Calculated properties

[HISS] silicon dangling bond back-bonded to one silicon and two germanium atoms near the interface of HfO2/SiO2 on Si0.75Ge0.25(001) biaxially strained to match silicon, 0.6 Å into the Si0.75Ge0.25 from interface 4, the lower (001) face of Si0.75Ge0.25 against SiO2, total charge 0, reaction: Si-F → bare Si + F in a nearby bond (remark: one path at one site in one model; not checked against measurements): reaction energy (final less initial state) = 2.02 eV
[HSE06] normal Si-Si linkage near the interface of Si-lattice-matched strained Si0.75Ge0.25(001) with SiO2, 1.6 Å into the Si0.75Ge0.25 from interface 1, total charge 0, reaction: Si-Si + H2S → Si-SH + H-Si (remark: one path at one site in one model; an end point may not be fully relaxed; the reactants have a lower arrangement; the products have a lower arrangement; not checked against measurements): reaction energy (final less initial state) = 1.05 eV